{"formula": "Y2CoAl8", "sg": "P4/mmm", "xc": "r2SCAN", "root-mean-square Fermi speed ⟨v_F²⟩^(1/2) [10⁵ m/s]": 6.95, "plasma frequency along the a axis [eV]": 5.16, "b-axis plasma frequency [eV]": 5.16, "ħω_p,c [eV]": 2.74}
{"formula": "CsBa2Bi2O7", "sg": "I4/mmm", "xc": "r2SCAN", "root-mean-square Fermi speed ⟨v_F²⟩^(1/2) [10⁵ m/s]": 5.62, "plasma frequency along the a axis [eV]": 2.65, "b-axis plasma frequency [eV]": 2.65, "ħω_p,c [eV]": 0.41}